First-principles data

[GGA-PBEsol] Sc3AlO in Pm-3m, No. 221: magnetic moment = 0.00 μB per atom